Calculated properties

4H-SiC (space group P63mc), F on C's site, 4H polytype, hexagonal (h) C site, charge -1, F relaxed off the site, no free-carrier scattering, 1e20 defects/cm³, 300 K, relaxation-time approximation / HSE06 (partly with r²SCAN force constants) + T-matrix and Boltzmann transport (remark: the same calculation in r2SCAN missed its lab check on dopants that give free carriers; the defect's scattering is probably a little low; from a small supercell, whose images affect the defect strongly) / phonon frequency at 50% thermal conductivity accumulation: 2.4 THz / MFP at the 50% point of the phonon thermal conductivity accumulation function: 2900 nm